Calculated properties

r²SCAN run on ZnWO4 [P2/c] finished: net moment = 0.0 μB/atom
r²SCAN+rVV10 run on hcp Mg finished: density = 1.81 g/cm³, energy above competing phases = -2 meV/atom, cohesive energy = 1.82 eV/atom, states at Fermi level = 0.36 per eV per atom; vs experiment: density = 1.74 g/cm³ (HCP, 298 K), cohesive energy = 1.51 eV per atom (hexagonal)
r²SCAN+rVV10 run on (SF6)(F2) [R-3, #148], (11-23) face finished: surface energy = 0.1 J/m2
QSGW with the vertex run on InAlO3 [P63/mmc, #194] finished: band gap by QSGW with the vertex = 5.57 eV, least direct gap by QSGW with the vertex = 6.02 eV